Calculated properties

At the DFT-LDA level, tetragonal Fe7Al in I4/mmm, no. 139 (biaxial ε_∥ = +1.2%, (001) plane) shows a density of states within about 0.2 eV of the Fermi energy of 1.015 states/eV per atom, a spin polarisation of the electronic states near the Fermi level of 28.27 %, a maximum site-projected spin moment of 2.198 μ_B, a MAE (positive for easy axis) of -0.034 meV atom⁻¹, a MCA energy density (+ easy axis, − easy plane) of -0.509 MJ/m³ and an element-resolved orbital moment for the most magnetic element of 0.038 μ_B.

According to r2SCAN meta-GGA, tetragonal Pt2Cu3 in I4/mmm, no. 139 has a density of states within about 0.2 eV of the Fermi energy of 0.468 states/eV per atom.

At the TPSS level, hexagonal MgNb2B6 in P6/mmm, no. 191 shows a density of states within about 0.2 eV of the Fermi energy of 0.165 states/eV per atom.

At the OFR2 level, Sc4FeAl3 in P4/mmm (+2.4% biaxial strain in the (001) plane) shows a density of states within about 0.2 eV of the Fermi energy of 0.361 states/eV per atom and a mean in-plane stress (negative in compression) of 2.244 GPa.